First-principles data

formula; space group; system; method; remark; result
Pd₇Cd; Fm-3m, No. 225; +2.4% strain applied along the [110] axis; GFN1-xTB (tight binding); without LO-TO splitting; top optical phonon 189 cm-1
ScAlPAs; R3m, No. 160; +1% (11-20) biaxial strain; GGA-PBEsol; -; volume 24.3 Å³/atom